First-principles data

YInO3 [P63cm], (10-10) surface by DFT-r2SCAN => surface energy 1.23 J/m2
ScInSe2 [R-3m], (0001) surface by r2SCAN+rVV10 (remark: may be polar) => surface energy 0.62 J/m2
Mg2Sn7Te10 [R-3m], (0001) surface by DFT-r2SCAN => surface energy 0.09 J/m2
Au6Pd3Sn [Cmmm, no. 65], (010) slab by r2SCAN+rVV10 => surface energy 1.36 J/m2
Ga2LaPt [Cmcm, no. 63], (170) slab by DFT-r2SCAN => surface energy 1.12 J/m2
BiMo2SnV5W15 [I4mm, no. 107], (001) slab by DFT-r2SCAN => surface energy 0.17 J/m2
CaCu2In [Fm-3m], (311) surface by DFT-r2SCAN (remark: perhaps lowered by a distortion) => surface energy 0.75 J/m2
PW2 [P2_1/m, no. 11], (011) slab by DFT-r2SCAN => surface energy 2.31 J/m2
alpha-cristobalite GeO2 [P41212], (101) surface by DFT-r2SCAN => surface energy 1.06 J/m2
NSiZr [P4/nmm, no. 129], (001) slab by DFT-r2SCAN => surface energy 0.38 J/m2
Al3CoScZr [P-3m1, no. 164], (20-21) slab by DFT-r2SCAN => surface energy 1.75 J/m2
MgPt2Sn3 [Pn-3m, no. 224], (111) slab by DFT-r2SCAN => surface energy 0.83 J/m2
InLuS2 [R-3m, no. 166], (0001) slab by r2SCAN+rVV10 => surface energy 0.21 J/m2
AgBi2NbTe2O10 [P-1], (100) surface by DFT-r2SCAN => surface energy 0.37 J/m2
FGa2LuMgSe6Sr [P312, no. 149], (2-1-11) slab by r2SCAN+rVV10 => surface energy 0.55 J/m2
OsPt7Ru8Sc15V [Cm, no. 8], (001) slab by DFT-r2SCAN => surface energy 1.88 J/m2
O32PdSn8Sr15 [Pm, no. 6], (001) slab by DFT-r2SCAN => surface energy 0.82 J/m2
Mo3Te4 [R-3, no. 148], (10-11) slab by DFT-r2SCAN => surface energy 0.27 J/m2
HfTi2AlC2 [P63/mmc], (10-10) surface by DFT-r2SCAN => surface energy 2.10 J/m2
Ge5Na3O14Sb [P321, no. 150], (10-12) slab by DFT-r2SCAN => surface energy 1.05 J/m2
Rh2S3 [Pbcn], (100) surface by r2SCAN+rVV10 => surface energy 1.08 J/m2
NbNi6Ga [Pm-3m], (100) surface, no spin by DFT-r2SCAN => surface energy 2.41 J/m2
BeO2Zn [Pna2_1, no. 33], (120) slab by DFT-r2SCAN => surface energy 1.28 J/m2
sinhalite (AlBMgO4), (110) slab by DFT-r2SCAN => surface energy 1.17 J/m2